First-principles data

Compound & Symmetry & Case & Method & Remark & Overall reaction energy, normalized per atom removed [eV] \\
\hline
periodic bulk crystal of GaF$_3$ & R-3c & etch reaction GaF3(s) + CH3SH(g) → GaF2(SCH3)(g) + HF(g) & RPBE//r2SCAN+rVV10 & only r2SCAN+rVV10 has a lab check's verdict & 0.86 \\
periodic bulk crystal of SnF$_4$ & I4/mmm & etch reaction SnF4(s) + C2H6(g) → SnF3(C2H5)(g) + HF(g) & ωB97M-V//r2SCAN+rVV10 & only r2SCAN+rVV10 has a lab check's verdict & 2.18 \\
F-covered monoclinic HfO$_2$(-111), 18.3 F atoms/nm² & - & reaction Hf* + 4 F* + 4 Zn(C2H5)2(g) → Hf vacancy + Hf(C2H5)4(g) + 4 ZnF(C2H5)(g) at a top Hf atom (originally bonded to 6 F; already out on the surface, 6.3 Å from its lattice site), in a rebuilt form of the surface, 1.31 nm² cell & rev-vdW-DF2//r2SCAN+rVV10 & r2SCAN+rVV10 missed its lab check on which materials etch; the surface has many rebuilt forms, and lower ones may exist; the surface is metastable, as it has a lower form & 6.84 \\
periodic bulk crystal of CaF$_2$ & Fm-3m & etch reaction CaF2(s) + 2 HCOOH(g) → Ca(HCOO)2(g) + 2 HF(g) & HSE06-D3(BJ)//r2SCAN+rVV10 & only r2SCAN+rVV10 has a lab check's verdict & 3.68 \\
defective α-AlF$_3$(01-12) surface with one AlF$_3$ added as an ad-unit & - & reaction Al* + 3 F* + 2 CF3COOH(g) → AlF(CF3COO)2(g) + 2 HF(g) at the added Al atom (originally bonded to 5 F), 1.92 nm² cell & RPBE//r2SCAN+rVV10 & r2SCAN+rVV10 missed its lab check on which materials etch & 2.04 \\
CuCl$_2$(001) & - & reaction Cu* + 2 Cl* + PF3(g) → Cu vacancy + CuCl2(PF3)(g) at a top Cu atom (originally bonded to 4 Cl), 1.67 nm² cell & rev-vdW-DF2//r2SCAN+rVV10 & not checked against measurements; a lower magnetic state may exist; its electronic state is in doubt & 2.26 \\
periodic bulk crystal of ScF$_3$ & Pm-3m & etch reaction ScF3(s) + 2 CH3CN(g) → ScF3(CH3CN)2(g) & ωB97M-V//r2SCAN+rVV10 & only r2SCAN+rVV10 has a lab check's verdict & 1.86 \\
(110) ZnF$_2$ with one additional ZnF$_2$ unit & - & reaction Zn* + 2 F* + HCOOH(g) → ZnF(HCOO)(g) + HF(g) at the added Zn atom (originally bonded to 5 F), 1.65 nm² cell & HSE06-D3(BJ)//r2SCAN+rVV10 & r2SCAN+rVV10 missed its lab check on which materials etch & 1.98 \\